Computed values

When a gain peak (mostly the C-C stretch of CH3 bonded to C; the lower in wavenumber of 2 such) in the infrared difference spectrum (after less before, reacting groups only, field normal to the surface, 20 cm-1 line width) of the step O-H* + Hf(NEt2)4 → O-Hf(NEt2)3* + HNEt2 on α-cristobalite SiO2(101) with 4.9 single silanols per nm² (1.6 nm² cell) is calculated with r2SCAN+rVV10 (remark: not checked against measurements; the product may have lower forms), the infrared intensity gained (per cell, as that of one line of the same height) is 50 km/mol.